Calculated properties

tetragonal HgPbLi$_2$Te$_4$ (I$\bar{4}$2m) | r2SCANh | calculated direct gap E$_g$^dir 0.70 eV | ρ 5.77 g/cm3 | signed distance to the hull of all other phases (positive above) 106 meV atom⁻¹